Simulation summary

At the SevenNet-0 (machine-learned potential) level, FeNi3B4 [Cm] (remark: without LO-TO splitting) shows a highest zone-center phonon frequency of 627 cm⁻¹.